First-principles data

tetragonal Mn1 Pb1 Se2 in I4₁/amd by r²SCAN+rVV10 (remark: doubtful: it includes the strain energy of another functional's geometry) => formation energy -0.76 eV atom⁻¹
monoclinic Ca4 Co4 Si3 in C2/c by DFT (PBE) => formation energy -0.33 eV atom⁻¹
Cr6GaPb in Pm-3 by PET-OMat-S (machine-learned potential) => formation energy 0.35 eV atom⁻¹
ordered InSe₀.₅S₀.₅, 2D form by PET-OMat-S+D3(BJ) (machine-learned potential) => formation energy -0.47 eV atom⁻¹